DFT results

LAK on r²SCAN geometries run on amorphous Ga2O3, O atom (bonded to 3 Ga; 3.82 Å from the defect) at an O vacancy with one H 2.4 Å away (charge -1; as H on metal; the missing O was bonded to 4 Ga; the metals nearest to the vacant site are Ga at 1.2 Å, Ga at 1.5 Å, Ga at 3.2 Å, Ga at 3.4 Å and Ga at 3.4 Å) (remark: such values missed their lab check; a learned potential made the glass; metals trap two of the electrons) finished: quadrupole coupling C_Q of ¹⁷O = 5.31 MHz
HSE06 on r²SCAN geometries run on amorphous 1:3:2 indium-gallium-zinc oxide, O atom (bonded to 1 In, 1 Ga and 1 Zn; 3.10 Å from the defect) at interstitial H (charge -1; as H on metal; nearest metals Zn at 1.8 Å, In at 2.0 Å, Zn at 2.6 Å, Ga at 2.8 Å and Ga at 2.9 Å) (remark: such values missed their lab check; a learned potential made the glass; usually not the lowest form at this charge) finished: quadrupole coupling C_Q of ¹⁷O = 4.77 MHz
LAK on r²SCAN geometries run on amorphous ternary oxide containing gallium and zinc in a mole ratio of 1 to 5, O atom (bonded to 4 Zn; 2.95 Å from the defect) at an O vacancy with one H 2.1 Å away (charge -1; as H on metal; the missing O was bonded to 1 Ga and 2 Zn; the metals nearest to the vacant site are Ga at 1.4 Å, Zn at 1.7 Å, Zn at 1.7 Å, Zn at 2.9 Å and Ga at 3.2 Å) (remark: such values missed their lab check; a learned potential made the glass; metals trap two of the electrons, and in HSE06 such forms are almost never as stable as charge +1) finished: quadrupole coupling C_Q of ¹⁷O = 2.90 MHz
LAK on r²SCAN geometries run on amorphous ternary oxide containing indium and gallium in a mole ratio of 2 to 1, O atom (bonded to 3 In and 1 Ga; 3.09 Å from the defect) at an O vacancy (charge +2; the missing O was bonded to 2 In and 1 Ga; nearest metals Ga at 2.6 Å, In at 2.6 Å, In at 2.8 Å, In at 3.2 Å and In at 3.4 Å) (remark: such values missed their lab check; a learned potential made the glass; includes a lasting rearrangement of the glass) finished: quadrupole coupling C_Q of ¹⁷O = 3.03 MHz
HSE06 on r²SCAN geometries run on amorphous 4:1:1 indium-gallium-zinc oxide, O atom (bonded to 4 In; 3.01 Å from the defect) (the lower in coupling of 2 such) at an O vacancy with one H 2.9 Å away (charge -1; as H on metal; the missing O was bonded to 3 In and 1 Zn; the metals nearest to the vacant site are In at 1.9 Å, In at 2.1 Å, Zn at 2.2 Å, In at 2.2 Å and In at 3.6 Å) (remark: such values missed their lab check; a learned potential made the glass; it may ionize in a larger cell; metals trap two of the electrons, and in HSE06 such forms are almost never as stable as charge +1) finished: quadrupole coupling C_Q of ¹⁷O = 1.65 MHz
LAK on r²SCAN geometries run on amorphous In-Ga-Zn oxide (In:Ga:Zn = 10:1:1), O atom (bonded to 3 In at 2.02 to 2.05 Å), defect-free, quenched sample 7 (remark: such values missed their lab check; a learned potential made the glass) finished: quadrupole coupling C_Q of ¹⁷O = 3.21 MHz
DFT-r2SCAN run on amorphous ternary oxide containing indium and zinc in a mole ratio of 1 to 2, O atom (of a hydroxyl; neighbours In at 2.17 Å (which has 6 O), In at 2.18 Å (6 O), Zn at 2.19 Å (4 O); H at 0.970 Å; 0.97 Å from the defect) at an O vacancy holding two H (charge +2; as one H on metal and a hydroxyl; the missing O was bonded to 1 In and 3 Zn; nearest metals Zn at 1.7 Å, In at 1.9 Å, Zn at 2.2 Å, Zn at 2.7 Å and In at 3.3 Å) (remark: such values missed their lab check; a learned potential made the glass) finished: quadrupole coupling C_Q of ¹⁷O = -5.83 MHz, field-gradient asymmetry η = 0.41
HSE06 on r²SCAN geometries run on amorphous Ga-Zn oxide (Ga:Zn = 2:1), O atom (neighbours Zn at 1.95 Å (which has 4 O), Ga at 2.02 Å (4 O), Zn at 2.05 Å (4 O), Zn at 2.12 Å (4 O); 3.97 Å from the defect) at an O vacancy (charge +2; the missing O was bonded to 3 Ga; nearest metals Ga at 2.5 Å, Ga at 3.3 Å, Zn at 3.3 Å, Zn at 3.4 Å and Ga at 3.5 Å) (remark: such values missed their lab check; a learned potential made the glass; includes a lasting rearrangement of the glass) finished: quadrupole coupling C_Q of ¹⁷O = -4.11 MHz, field-gradient asymmetry η = 0.42
LAK on r²SCAN geometries run on amorphous 1:1:2 indium-gallium-zinc oxide, O atom (bonded to 2 Ga and 1 Zn; 3.95 Å from the defect) at an O vacancy holding one H (charge +1; as H on metal; the missing O was bonded to 1 In, 1 Ga and 2 Zn; nearest metals Ga at 1.8 Å, Zn at 2.2 Å, In at 2.5 Å, Zn at 2.9 Å and Ga at 3.2 Å) (remark: such values missed their lab check; a learned potential made the glass) finished: quadrupole coupling C_Q of ¹⁷O = 3.62 MHz
r²SCAN with semicore states run on amorphous 1:4:1 indium-gallium-zinc oxide, O atom (bonded to 1 In and 2 Ga at 1.93 to 2.14 Å), undefected host, quenched structure no. 5 (remark: such values missed their lab check; a learned potential made the glass) finished: quadrupole coupling C_Q of ¹⁷O = 5.76 MHz
LAK on r²SCAN geometries run on amorphous ternary oxide containing indium and gallium in a mole ratio of 1 to 5, O atom (bonded to 3 Ga at 1.86 to 1.94 Å) (the higher in coupling of 2 such), undefected host, quenched structure no. 7 (remark: such values missed their lab check; a learned potential made the glass) finished: quadrupole coupling C_Q of ¹⁷O = 5.01 MHz
LAK on r²SCAN geometries run on amorphous ternary oxide containing gallium and zinc in a mole ratio of 5 to 1, O atom (bonded to 3 Ga; 2.80 Å from the defect) at interstitial H (charge -1; as H on metal; nearest metals Ga at 1.5 Å, Ga at 2.7 Å, Ga at 2.8 Å, Ga at 3.2 Å and Zn at 3.4 Å) (remark: such values missed their lab check; a learned potential made the glass; usually not the lowest form at this charge) finished: quadrupole coupling C_Q of ¹⁷O = 5.23 MHz
DFT-r2SCAN run on amorphous 2:3:1 indium-gallium-zinc oxide, O atom (bonded to 3 In and 1 Ga; 2.48 Å from the defect) at interstitial H (charge -1; as H on metal; nearest metals Ga at 1.7 Å, In at 2.2 Å, Ga at 2.8 Å, Zn at 2.9 Å and In at 3.0 Å) (remark: such values missed their lab check; a learned potential made the glass; usually not the lowest form at this charge; includes a lasting rearrangement of the glass; the sign means little, as η is near 1) finished: quadrupole coupling C_Q of ¹⁷O = -2.19 MHz, field-gradient asymmetry η = 0.90
LAK on r²SCAN geometries run on amorphous 3:2:1 indium-gallium-zinc oxide, O atom (bonded to 3 In and 1 Ga at 1.87 to 2.32 Å), undefected host, quenched structure no. 7 (remark: such values missed their lab check; a learned potential made the glass) finished: quadrupole coupling C_Q of ¹⁷O = 4.14 MHz
LAK on r²SCAN geometries run on amorphous 4:2:3 indium-gallium-zinc oxide, O atom (bonded to 2 In and 1 Ga; 3.71 Å from the defect) at an O vacancy (charge 0; the missing O was bonded to 1 In, 1 Ga and 2 Zn; nearest metals Ga at 1.5 Å, Zn at 1.7 Å, Zn at 2.1 Å, In at 2.4 Å and Zn at 3.4 Å) (remark: such values missed their lab check; a learned potential made the glass) finished: quadrupole coupling C_Q of ¹⁷O = -3.46 MHz
HSE06 on r²SCAN geometries run on amorphous 2:1:3 indium-gallium-zinc oxide, O atom (bonded to 3 In and 1 Zn; 2.26 Å from the defect) at an O vacancy (charge +2; the missing O was bonded to 1 In, 1 Ga and 2 Zn; nearest metals Zn at 2.2 Å, Ga at 2.3 Å, Zn at 2.4 Å, In at 2.6 Å and Zn at 3.4 Å) (remark: such values missed their lab check; a learned potential made the glass) finished: quadrupole coupling C_Q of ¹⁷O = 2.73 MHz